DFT results

crystal, symmetry, theory, mean distance from the Ge site to its 6 nearest neighbours [Å]
K2GeBr4, C2/m, HSE, 2.838